At the DFT-PBEsol level, CrRu2Rh6 (space group C2/m) shows a density of states within about 0.2 eV of the Fermi energy of 1.101 states/eV per atom, an arithmetic mean of the Voigt and Reuss shear moduli of 156.3 GPa, an E_VRH of 400.1 GPa, a Poisson's ratio (Voigt–Reuss–Hill average) of 0.280, a polycrystalline longitudinal elastic wave velocity vl of 6.490 km s⁻¹ and an aggregate shear-wave velocity VS of 3.587 km s⁻¹.